Calculated properties

Within r2SCAN, the (100) surface of V3Ru (space group Fm-3m) is found to have a surface energy per unit area of 3.49 J/m².
A (131)-oriented surface of YCoSi2 (space group #63) (NSP calculation) was studied in r2SCAN, where its WF equals 4.04 eV.
K2Sn2O3 (space group Pnma) was studied in r2SCAN, where its ρ equals 3.59 g/cm³, its ΔE vs. competing phases equals 23 meV/atom and its cohesion energy equals 3.94 eV per atom. Experimentally, K2Sn2O3 (rhombohedral, R-3m) has a density of 3.98 g/cm³.
Within r2SCAN+DMFT at 1000 K with a fixed double counting, paramagnetic, CsSc4FeOsTe2 (space group P4/mmm) (double counting: fixed, kelvin: 1000) is found to have a DMFT spectral gap in the paramagnetic state of 0.0 eV.
A (010)-oriented surface of Sc2Os (space group #62) was studied in r2SCAN, where its surface energy per unit area equals 1.46 J/m².
Within band alignment in G0W0 (on r2SCAN's bands), a (10-10)-oriented surface of rubidium perchlorate (space group #164) (remark: about 1.0 eV less on a face of like energy; the crystal distorts in a learned potential) is found to have a G0W0 ionization potential of the most stable surface of 10.30 eV and a one-shot GW electron affinity at the most stable facet of 0.23 eV.
Within r2SCAN, KCu15Zn8Sn8S32 (space group P-4) (temperature: 300) is found to have a direction-averaged phonon thermal conductivity of the isotopically pure crystal at 300 K from the Boltzmann transport equation with r2SCAN of 1.84 W/(m·K), a four-phonon contribution to the total scattering rate of heat-carrying phonons at 300 K (BTE, r2SCAN) of 20.1 % and a Λ at κ_cum/κ_L = 0.5 (r2SCAN phonon BTE, 300 K) of 23.4 nm.
Cs8Pb7SnO12 (space group #6) was studied in HSE06, where its cell volume per atom equals 29.1 Å^3/atom.
ordered Mg0.5Cd0.5SnP2 (space group #82) was studied in HSEsol, where its calculated direct gap E_g^dir equals 1.72 eV, its calculated band gap with SOC equals 1.70 eV, its ρ equals 4.20 g/cm³ and its ΔE vs. competing phases equals 6 meV/atom.
TaIr4Si (space group #11) was studied in r2SCAN, where its cell volume per atom equals 14.6 Å^3/atom.
Within r2SCAN, GdLuO3 (space group #148) is found to have a magnetic moment per atom of 0.00 μB per atom.
A (100)-oriented surface of cubic tantalum monocarbide was studied in RPBE, where its RPBE E_ads(H2O, molecular) equals -0.27 eV.
InSn2Te2Br (space group #11) was studied in r2SCAN+rVV10, where its E_f equals -0.42 eV per atom.
A (203)-oriented surface of Mg4Sn11Te16 (space group #123) was studied in r2SCAN+rVV10, where its surface energy per unit area equals 0.40 J/m².
Within r2SCAN, Sc16Ni3Pd5 (space group #160) is found to have a rigidity modulus of 26 GPa and a modulus of elasticity of 71 GPa.
Within r2SCAN, KPt4Ge12 (space group #204) is found to have a rigidity modulus of 9 GPa and a modulus of elasticity of 27 GPa.